Simulation summary

Crystal & Space group & Case & Method & Remark & Result & measured \\
\hline
AlAs₂Ga₂N & Imm2 & - & r2SCAN & without LO-TO splitting & highest optical phonon frequency at Γ 475 1/cm & - \\
PdPt₃ & I4/mmm & +3% biaxial strain in the (001) plane & HSE06 & - & computed band-gap energy 0.00 eV & - \\
L12 MnNi₃ & - & - & TPSS & - & computed band-gap energy 0.00 eV & band gap 0 eV (ordered fcc, metallic, no gap) \\
Ta2PdSb3 & P-4m2 & - & PET-OMAD-S (machine-learned potential) & - & B0 147 GPa & - \\
MoNb₂W & C2/m & - & LDA & - & electronic DOS in a window of about ±0.2 eV centered on the Fermi energy 0.598 states/eV per atom; mean Fermi velocity ⟨vF⟩ 7.496 10⁵ m/s & - \\
IrMoSi & Imma & - & HISS & - & V/N 13.8 Å³/atom & - \\
Ca₂PbSe₂SrTe₂ & P2/m & - & PBEsol & - & directional harmonic mean hole mass ⟨1/mh*⟩⁻¹ 0.472 m0; Hill shear modulus 25.67 GPa; VRH Young's modulus 64.51 GPa; frequency of the highest optical mode at Γ in the computed cell 223.8 1/cm; formation energy referenced to the P2/m phases of SrCa₂PbTe₄ and SrCa₂PbSe₄ 50.89 meV atom⁻¹; Voigt-Reuss-Hill Poisson ratio ν_VRH 0.256 & - \\
Ga₂GeO₆Zn & R3 & - & HISS+SOC & - & computed band-gap energy 5.75 eV & - \\
CaLa2AlO & P4/mmm & - & SevenNet-0 (machine-learned potential) & - & lowest zone-centre optic mode frequency (negative when imaginary) -61.52 1/cm & - \\
CaLaSbTe & R3m & - & PBEsol & doubtful: the gap is so narrow that the bands may be inverted & directional harmonic mean hole mass ⟨1/mh*⟩⁻¹ 0.457 m0 & - \\
LiO₆ScSn₂ & R3 & -1.2% uniaxial strain along [0001] & rigid-ion Morse (force field) & - & energy relative to the unstrained structure 1.084 meV atom⁻¹; applied uniaxial stress (σ > 0 for tension) -2.501 GPa & - \\
AuPdRhZr & Pmmm & +0.8% uniaxial strain along [010] & r2SCAN+SOC & - & V/N 16.3 Å³/atom & - \\